First-principles data

According to HSE06, La4InGa3 (space group R-3m) has a density of states within about 0.2 eV of the Fermi energy of 0.353 states/eV per atom.
At the r2SCAN+SOC level, the (110) surface of Ir2ZnAl (space group Fm-3m) (10.6 Å film) (remark: doubtful) shows a density of states within about 0.2 eV of the Fermi energy of 0.487 states/eV per atom.
At the r2SCAN level, In6Ga2Bi (010) (space group C2/m, monoclinic) (9.4 Å film) (remark: doubtful) shows a density of states within about 0.2 eV of the Fermi energy of 0.422 states/eV per atom.
According to HSE06, Pt6Ni5Al (100) (space group C2/m, monoclinic) (12.9 Å film) has a density of states within about 0.2 eV of the Fermi energy of 0.265 states/eV per atom, a spin polarization near the Fermi level of -13.25 % and a maximum spin magnetic moment on a single atom of 1.325 μB.
At the r2SCAN+D3(BJ)-ATM level, TiV2N (100) (space group P4/nmm, tetragonal) (4.5 Å film) shows a density of states within about 0.2 eV of the Fermi energy of 0.830 states/eV per atom.
At the r2SCAN level, a (100)-cut slab of ScNiC2 (about 8 Å thick, with Co for the outermost Ni) shows a density of states within about 0.2 eV of the Fermi energy of 0.453 states/eV per atom.
At the PBEsol level, the (110) surface of MgYPdAg (space group F-43m) (7.2 Å film) (remark: doubtful) shows a density of states within about 0.2 eV of the Fermi energy of 0.674 states/eV per atom.
At the PBEsol level, the (010) surface of PdNiGe2 (space group P21/m) (3.5 Å film) shows a density of states within about 0.2 eV of the Fermi energy of 0.611 states/eV per atom.
At the r2SCAN+SOC level, Ti4TaAl5 (101) (space group P4/mmm, tetragonal) (8.3 Å film) shows a density of states within about 0.2 eV of the Fermi energy of 0.929 states/eV per atom.
According to r2SCAN+rVV10, Mn4AuC2As (11-20) (space group P-6m2, hexagonal) (7.4 Å film) has a density of states within about 0.2 eV of the Fermi energy of 0.467 states/eV per atom, a spin polarization near the Fermi level of -2.84 % and a maximum spin magnetic moment on a single atom of 3.488 μB.
According to vdW-DF3-opt1, Ag2TcI6 (space group R-3, rhombohedral) has a density of states within about 0.2 eV of the Fermi energy of 1.010 states/eV per atom.
According to TM, Ta4InSe4S4 (001) (space group F-43m, cubic) (15.6 Å film) has a density of states within about 0.2 eV of the Fermi energy of 0.376 states/eV per atom.
According to rev-vdW-DF2+SOC, FeCoPt (space group P-6m2) has a density of states within about 0.2 eV of the Fermi energy of 0.684 states/eV per atom, a maximum spin magnetic moment on a single atom of 2.697 μB and a magnitude of the largest atomic orbital magnetic moment of 0.065 μB.
At the PBEsol level, a (001)-cut slab of molybdenum disilicide (about 8 Å thick, with Al for the outermost Si) shows a density of states within about 0.2 eV of the Fermi energy of 0.739 states/eV per atom.
At the r2SCAN level, Y5Ag (110) (space group P4/mmm, tetragonal) (7.5 Å film) shows a density of states within about 0.2 eV of the Fermi energy of 1.776 states/eV per atom.
According to HSE12+SOC, TaVW4 (space group P4/mmm) has a density of states within about 0.2 eV of the Fermi energy of 0.355 states/eV per atom.